As1 Bi1 Dy1 Sb1 Se6 (No. 11), interstitial oxygen atom by r2SCAN+rVV10 (remark: 4f moments left out) => Δμ_tot of the cell upon incorporation of a single O atom 0.00 μ_B